DFT results

Formula	Space group	experiment	Theory	E_form [eV/atom]
germania	P-31m	GeO2 (amorphous): formation enthalpy -128.3 kcal/mol, or -1.855 eV/atom (298 K, glass)	r2SCAN	-1.69
SrCa3Ga4Si4	P-6m2	-	r2SCAN	-0.53
aluminium tantalate	Pbcn	-	HSE06	-3.04
ordered GeSe0.5S0.5	P21/m	-	r2SCAN+rVV10	-0.24
Zn2Al2SnAs4Se	I-4m2	-	r2SCAN	-0.45
ZnBe5Te6	P3m1	-	r2SCAN	-0.46
BaNiTe2	Cmcm	-	r2SCAN	-0.97
Pr2ZnSb4	P-4m2	-	r2SCAN	-0.88
LuRh2In	Fm-3m	-	r2SCAN	-0.88
KPrCd2S4	P-3m1	-	r2SCAN	-1.44
CdIn	I41md	-	r2SCAN	0.02
ZnTiMoO6	R3	-	r2SCANh	-2.33